According to LAK, K3Rb2CsTeS2Se3 in P1, triclinic (remark: doubtful: it includes the strain energy of another functional's geometry) has an energy of mixing from Rb3K3TeS2Se3 and Cs3K3TeS2Se3 in the R3 structure of 2.322 meV/atom.